compound, space group, case, functional, surface energy [J/m2]
SrPt5Ge2, Immm, (121) surface, r2SCAN, 1.1